DFT results

[LDA] 4Hb-TaS2 in #194, N(S) center (site 1 of 2), 1/24 substitution: density of states within about 0.4 eV of the Fermi energy = 0.529 states/eV per atom
[PBEsol] ordered In0.5Ga0.5S0.5Se0.5 in #10: polycrystalline shear wave velocity = 1.862 km/s, Debye temperature from elastic constants = 214.6 K
[r2SCAN+D3(BJ)-ATM] anti-Ruddlesden–Popper Bi2Ca4O, Cl(O) center, 1/5 substitution: substitution energy E_sub = 3.63 eV
[r2SCAN] BiHgBaRb in #216, neutral Ba(Rb) center, 32-atom supercell, referenced to the pure elements (remark: doubtful): energy of formation = -0.74 eV
[r2SCAN] Al3Ag4(100) slab in #71, 6.1 Å slab (remark: doubtful): density of states within about 0.2 eV of the Fermi energy = 0.383 states/eV per atom
[HSE06] ZnAu3Y4(110) slab in #123, 5.0 Å slab: density of states within about 0.2 eV of the Fermi energy = 0.801 states/eV per atom
[r2SCAN] AgCu2PS4 in Pmn21, Pd substituting for Cu, 12.5% Pd: net μ_spin per cell = 1 Bohr magnetons, largest single-site spin moment (m_max) = 0.433 Bohr magnetons
[SG4] RhNi3Se8 in P-3m1, neutral Ni interstitial, 36-atom cell: density of states within about 0.4 eV of the Fermi energy = 0.476 states/eV per atom